## monoclinic hafnia, Ni on the Hf site (Ni_Hf), total spin moment of 2 μB in the 0 charge state and 1 μB in the -1 charge state
r2SCAN results
remark: the spin is unsure; such energies were too low in their lab check
vertical emission energy if radiative (electron capture at charge 0): 3.20 eV